DFT results

formula	symmetry	expt.	functional	calculated E_gap [eV]
ZrNb2	P-3m1	-	r2SCAN meta-GGA	0.0
ordered Ta0.5Nb0.5Zn2Ga	P4/mmm	-	r2SCAN meta-GGA	0.0
SrPbTi2S6	P21/m	-	HSE06 hybrid DFT	1.1
NaAlSn2Sb4	I-4	-	r2SCAN meta-GGA	0.2
Cs2AgTaTe4	Fddd	-	HSE06 hybrid DFT	1.7
Be2SeS	Pna21	-	r2SCAN meta-GGA	3.9
NaRhGeO4	Pmmn	-	HSE06 hybrid DFT	3.6
Zn2Mo3O8	P63mc	band gap = 1.9 eV	r2SCAN meta-GGA	1.9